DFT results

Cr2HfCN2 (I4/mmm) by GGA-PBE (remark: not the ground state) -> density of states within about 0.2 eV of the Fermi energy 0.575 states/eV per atom, spin polarization near EF 63.80 %, maximum atom-resolved spin moment 2.555 μ_B
IrAl2 (Fm-3m) by LDA (VWN) -> density of states within about 0.2 eV of the Fermi energy 0.417 states/eV per atom, Fermi-surface average of vF 8.479 10⁵ m/s
AlB3As4 (Imm2) by TPSS (remark: doubtful) -> density of states within about 0.2 eV of the Fermi energy 0.053 states/eV per atom
RuNbO4 (Cmmm), +2.4% biaxial strain in the (100) plane, other dimensions held by GGA-PBEsol -> density of states within about 0.2 eV of the Fermi energy 0.664 states/eV per atom, spin polarization near EF -13.92 %, maximum atom-resolved spin moment 0.226 μ_B, energy relative to the unstrained structure 23.34 meV/atom, mean in-plane stress (negative in compression) 13.65 GPa